According to r²SCAN+rVV10, monolayer In₂S₃ in the α-In₂Se₃ structure (at +1% biaxial strain, uniform polarization reversal at fixed lattice, starting with the fourfold metal below and sixfold above, s is the path length over all atoms) (remark: not checked against measurements) has a ΔV at s = 0.3 Å (vacuum above minus vacuum below) of -1.60 V, a ΔV at s = 0.6 Å (vacuum above minus vacuum below) of -1.54 V, a ΔV at s = 0.91 Å (vacuum above minus vacuum below) of -1.40 V, a ΔV at s = 1.24 Å (vacuum above minus vacuum below) of -1.21 V, a ΔV at s = 1.52 Å (vacuum above minus vacuum below) of -0.98 V and a ΔV at s = 1.83 Å (vacuum above minus vacuum below) of -0.70 V.